First-principles data

r²SCAN predicts that Br_Se in Cd₆S₅Se (space group P2/m, monoclinic) (on 1 of 4 sublattice sites) has a theoretical widest gap near the Fermi level of 0.557 eV and a theoretical gap between filled and empty levels of 0.000 eV.

PET-OMAD-S (machine-learned potential) predicts that V_Si[0] (site 2 of 2) in β-B₃Si (32-atom supercell, B-rich conditions) has a formation energy of 3.3 eV.

PBEsol+DMFT gives CoPt₃ intermetallic (space group Pmmm, orthorhombic) a largest lasting moment of a d shell in the paramagnet of 1.501 μB, a largest instantaneous moment of a d shell of 1.884 μB and a mass enhancement of the quasiparticles of 2.433.

GGA-PBEsol predicts that Ca₂MnBiO₆ (calcium manganese bismuth oxide) (space group C2/m, monoclinic) has a volume of 12 Å³/atom.

GGA-PBEsol predicts that ScPbIO₆ (space group P312, trigonal) has a bulk modulus of 93 GPa.

PET-OMat-S (machine-learned potential) predicts that Ga substituting for In in UIn3 (space group Pm-3m) (1 in 24) has a substitution energy of -0.1 eV.

GGA-PBEsol gives Mg2HgZnS4 (space group P3m1) an elastic constant C13 of 44.56 GPa, an elastic constant C33 of 104.0 GPa, an elastic constant C44 of 16.57 GPa, a Poisson's ratio (Hill average) of 0.358, a longitudinal speed of sound in a polycrystal of 4.619 km/s and a transverse speed of sound in a polycrystal of 2.172 km/s.

GAM predicts that As substituting for Si in Ti6GaSi (space group P-6m2) (1 in 6) has a density of states within about 0.4 eV of the Fermi level of 0.992 states/eV per atom.